crystal, symmetry, system, functional, remark, result
zircon-type HfSiO₄, -, barium substituting for silicon, r2SCAN with HSE06 band edges, the host's gap may be too narrow; the carriers probably lie mostly on the host's atoms, (+1/0) thermodynamic transition level above the valence band edge 1.58 eV; donor ionization energy (+1/0) 5.67 eV
Al₈SbAs₇, "F-43m, No. 216", "lithium substituting for aluminum, ordered alloy, 16e Wyckoff site, 4-fold As coordination, average bond length 2.48 Å", DFT-HSE06, may be too deep, (-1/-2) thermodynamic transition level above the valence band edge 0.42 eV; (-1/-2) thermodynamic transition level below the conduction band edge 1.24 eV
InAlP₂, "P-4m2, No. 115", zirconium substituting for indium, DFT-HSE06, less sure for a partly filled d or f shell; a lower state may be missing; this method missed its lab check, (+1/0) thermodynamic transition level above the valence band edge 1.47 eV; donor ionization energy (+1/0) 0.79 eV
bixbyite Dy₂O₃, -, titanium interstitial defect, G0W0@r2SCAN + r2SCAN relaxation energies, a lower state may be missing; less sure for a partly filled d or f shell; an unsure finite-size correction; the host's gap may be too narrow; not converged with the cell's size; not checked against measurements, (+4/+3) thermodynamic transition level above the valence band edge 2.68 eV
InAl₃P₄, "P-43m, No. 215", "cobalt substituting for aluminum, alloy with an ordered atomic arrangement", r2SCAN with HSE06 band edges, less sure for a partly filled d or f shell; the host's gap may be too narrow; this method missed its lab check, (+1/0) thermodynamic transition level above the valence band edge 0.44 eV; donor ionization energy (+1/0) 1.97 eV; acceptor ionization energy (0/-1) 0.74 eV; (0/-1) thermodynamic transition level below the conduction band edge 1.66 eV
MgZn₃Se₄, "P-43m, No. 215", "gold substituting for magnesium, alloy with an ordered atomic arrangement", DFT-HSE06, "spin-orbit coupling matters here, and is left out; less sure for a partly filled d or f shell; the host's gap may be too narrow", (+1/0) thermodynamic transition level above the valence band edge 0.37 eV; donor ionization energy (+1/0) 2.27 eV; acceptor ionization energy (0/-1) 0.91 eV; (0/-1) thermodynamic transition level below the conduction band edge 1.73 eV
AlN, -, "zinc substituting for aluminum paired with germanium substituting for aluminum, global-minimum configuration found for each charge state", DFT-r2SCAN, not checked against measurements, "(+1/0) thermodynamic transition level above the valence band edge 0.12 eV; dε(+1/0)/dP, referenced to the VBM 1 meV/GPa; d(EC − ET)/dp, +1/0 level 41 meV/GPa"
tetragonal MgF₂, -, vanadium substituting for magnesium, DD-RSH-CAM, less sure for a partly filled d or f shell; the host's gap may be too wide; this method missed its lab check, (+2/+1) thermodynamic transition level above the valence band edge 4.23 eV; (+2/+1) thermodynamic transition level below the conduction band edge 9.99 eV; (+1/0) thermodynamic transition level above the valence band edge 8.04 eV; donor ionization energy (+1/0) 6.17 eV
Si, -, "arsenic substitutional paired with an arsenic substitutional, spin state with total moment 1 μB for defect charge +1 and 0 μB for defect charge 0", DFT-r2SCAN, it has rearranged away from the named sites; the pair isn't bound at some charges; this method missed its lab check, (+1/0) thermodynamic transition level above the valence band edge 0.65 eV; donor ionization energy (+1/0) 0.12 eV
diamond (C), -, "magnesium substitutional paired with a germanium substitutional, spin state with total moment 0 μB for defect charge 0 and 1 μB for defect charge -1", DFT-r2SCAN, it has rearranged away from the named sites; this method missed its lab check, acceptor ionization energy (0/-1) 3.89 eV; (0/-1) thermodynamic transition level below the conduction band edge 0.47 eV
fluorine adatom defect on an unsupported 2H-WSe₂ monolayer with 4% in-plane biaxial tensile strain, -, -, rev-vdW-DF2, the same atoms are lower as another defect; such values missed their lab check, (+1/0) thermodynamic transition level above the valence band edge 0.10 eV; donor ionization energy (+1/0) 1.00 eV; defect level ε(+1/0) with respect to the vacuum level -5.33 eV
3C-SiC, "F-43m, No. 216", "carbon self-interstitial, spin state with total moment 1 μB for defect charge +1 and 2 μB for defect charge 0", DFT-r2SCAN, the spin is unsure; this method missed its lab check, (+1/0) thermodynamic transition level above the valence band edge 1.31 eV; donor ionization energy (+1/0) 0.41 eV
Mo_i in amorphous Al₂SiO₅, -, average of the lowest-energy sites of the cells, DFT-r2SCAN, not checked against measurements; a learned potential made the glass, (+3/+2) thermodynamic transition level above the valence band edge 1.28 eV; (+2/0) thermodynamic transition level above the valence band edge 2.83 eV
Pb₂ZrTiO₆, "R3m, No. 160", "iron substituting for lead, Wyckoff 3a site, 9-fold coordinated by O, mean neighbour distance 2.77 Å", DD-RSH-CAM, a lower state may be missing; less sure for a partly filled d or f shell; this method missed its lab check, (+3/+1) thermodynamic transition level above the valence band edge 0.31 eV; (+3/+1) thermodynamic transition level below the conduction band edge 4.10 eV; (+1/0) thermodynamic transition level above the valence band edge 1.99 eV; donor ionization energy (+1/0) 2.43 eV
HfZrO4, P-1, "Pd on Zr's site, an ordered alloy", r2SCAN with HSE06 band edges, less sure for a partly filled d or f shell; the host's gap may be too narrow, (-2/-3) thermodynamic transition level above the valence band edge 4.30 eV; (-2/-3) thermodynamic transition level below the conduction band edge 1.08 eV
wurtzite BeO, -, "oxygen vacancy defect, spin state with total moment 0 μB for defect charge -2 and 1 μB for defect charge -3", DFT-HSE06, one charge is never the lowest (negative U), (-2/-3) thermodynamic transition level above the valence band edge 8.89 eV; (-2/-3) thermodynamic transition level below the conduction band edge 0.67 eV
GaAs, -, "arsenic vacancy defect paired with oxygen substituting for arsenic, spin state with total moment 0 μB for defect charge 0 and 1 μB for defect charge -1", DD-r2SCAN, one charge is never the lowest (negative U); the same atoms are lower as another defect, acceptor ionization energy (0/-1) 1.15 eV; (0/-1) thermodynamic transition level below the conduction band edge 0.20 eV
corundum (Al₂O₃), -, "oxygen vacancy defect paired with fluorine substituting for oxygen, spin state with total moment 0 μB for defect charge -1 and 1 μB for defect charge -2", DD-r2SCAN, the same atoms are lower as another defect, (-1/-2) thermodynamic transition level above the valence band edge 9.04 eV; (-1/-2) thermodynamic transition level below the conduction band edge 1.11 eV
Pt adatom on freestanding monolayer 1T-PtS₂, -, -, r2SCAN+rVV10 with spin–orbit coupling, such values missed their lab check, (+1/0) thermodynamic transition level above the valence band edge 0.24 eV; donor ionization energy (+1/0) 1.77 eV; defect level ε(+1/0) with respect to the vacuum level -6.36 eV; acceptor ionization energy (0/-1) 2.04 eV; (0/-1) thermodynamic transition level below the conduction band edge -0.02 eV; defect level ε(0/-1) with respect to the vacuum level -4.56 eV
InGaZnO₄, "P2/m, No. 10", "oxygen self-interstitial paired with the oxygen self-interstitial, cation-ordered structure, total magnetic moment 0 μB for q = 0 and 1 μB for q = -1, metastable configuration at q = 0", HISS, it has rearranged away from the named sites; one charge is never the lowest (negative U); the pair isn't bound at some charges; this method missed its lab check, acceptor ionization energy (0/-1) 2.96 eV; (0/-1) thermodynamic transition level below the conduction band edge 1.08 eV
BN, F-43m, "C on N's site next to Mg on B's site, in its lowest form at each charge", DFT-r2SCAN, not checked against measurements, "acceptor ionization energy (0/-1) 1.08 eV; dε(0/-1)/dP, referenced to the VBM 5 meV/GPa; d(EC − ET)/dp, 0/-1 level -1 meV/GPa"
monoclinic ZrO2, P21/c, "Ge on Zr's site next to Nb on Zr's site, in its lowest form at each charge", DFT-r2SCAN, its two charges lie on unlike sites or axes; not checked against measurements, "(+1/-1) thermodynamic transition level above the valence band edge 2.91 eV; dε(+1/-1)/dP, referenced to the VBM 42 meV/GPa; d(EC − ET)/dp, +1/-1 level -41 meV/GPa"
Ge₄SeS₃, "P-1, No. 2", "magnesium interstitial defect, alloy with an ordered atomic arrangement", DFT-HSE06, a lower state may be missing; the guest may have taken a host atom's site; this method missed its lab check, (+2/0) thermodynamic transition level above the valence band edge 0.74 eV; (+2/0) thermodynamic transition level below the conduction band edge 0.90 eV
CaF2, Fm-3m, "vacancy of F, net spin 1 μB at charge 0 and 0 μB at charge -1", DFT-r2SCAN, this method missed its lab check, acceptor ionization energy (0/-1) 7.49 eV; (0/-1) thermodynamic transition level below the conduction band edge 0.54 eV
single Sn impurity in phosphosilicate glass at 1 P : 8 Si, -, average of the lowest-energy sites of the cells, HSE06 on r2SCAN geometries, not checked against measurements; the glass is a bond-switching model, (+2/0) thermodynamic transition level above the valence band edge 3.51 eV
rutile GeO2, P42/mnm, "Tc on Ge's site, in its lowest form at each charge", DD-r2SCAN, not checked against measurements, "(+1/0) thermodynamic transition level above the valence band edge 1.66 eV; dε(+1/0)/dP, referenced to the VBM 8 meV/GPa; d(EC − ET)/dp, +1/0 level 44 meV/GPa"
Br adatom defect in free-standing monolayer MoTe₂ (2H phase), -, -, DFT-HSE06, such values missed their lab check, (+1/0) thermodynamic transition level above the valence band edge 0.29 eV; donor ionization energy (+1/0) 1.28 eV; defect level ε(+1/0) with respect to the vacuum level -4.93 eV; acceptor ionization energy (0/-1) 0.67 eV; (0/-1) thermodynamic transition level below the conduction band edge 0.90 eV; defect level ε(0/-1) with respect to the vacuum level -4.54 eV
rhombohedral YOF, -, cadmium substituting for yttrium, DFT-HSE06, a charge may not be stable; the carriers may be the host's own; the host's gap may be too narrow; not checked against measurements, (-3/-4) thermodynamic transition level above the valence band edge 6.62 eV; (-3/-4) thermodynamic transition level below the conduction band edge 0.01 eV
GaAl₃P₄, "P-43m, No. 215", "calcium substituting for aluminum, alloy with an ordered atomic arrangement", r2SCAN with HSE06 band edges + a polaron self-interaction correction, not converged with the cell's size; may be too deep; this method missed its lab check, acceptor ionization energy (0/-1) 0.60 eV; (0/-1) thermodynamic transition level below the conduction band edge 1.71 eV
GaAlSb₂, "P-4m2, No. 115", "zirconium substituting for gallium, alloy with an ordered atomic arrangement", DFT-HSE06, "spin-orbit coupling matters here, and is left out; less sure for a partly filled d or f shell; this method missed its lab check", (+1/0) thermodynamic transition level above the valence band edge 0.57 eV; donor ionization energy (+1/0) 0.52 eV
MgZnO₂, "Pmc2₁, No. 26", "phosphorus interstitial defect, alloy with an ordered atomic arrangement", G0W0@r2SCAN + r2SCAN relaxation energies, a lower state may be missing; a charge may not be stable; the host's gap may be too narrow; not converged with the cell's size; not checked against measurements, acceptor ionization energy (0/-1) 4.39 eV
beta-Ga₂O₃, "C2/m, No. 12", "lithium interstitial defect paired with zinc substituting for gallium, global-minimum configuration found for each charge state", DD-r2SCAN, not checked against measurements, "(+2/+1) thermodynamic transition level above the valence band edge 1.14 eV; dε(+2/+1)/dP, referenced to the VBM -21 meV/GPa; d(EC − ET)/dp, +2/+1 level 66 meV/GPa"